DFT results

formula; system; method; density of electronic states g(E) within roughly 0.2 eV on either side of the Fermi level [states/eV per atom]
Mo (molybdenum); (110) surface, 15.6 Å slab; PW91; 0.806